Computed values

GeNO2 [Pm], arsenic incorporated on the germanium sublattice (AsGe) (site 2 of 2), sublattice concentration 1/8; rev-vdW-DF2; cell spin magnetic moment 1 μ_B; largest local spin magnetic moment μ_spin 0.209 μ_B
Ga6Al2NP7 [Cm], neutral aluminum-site vacancy (VAl) (site 2 of 2), supercell of 48 atoms; TM (remark: doubtful); cell spin magnetic moment 1 μ_B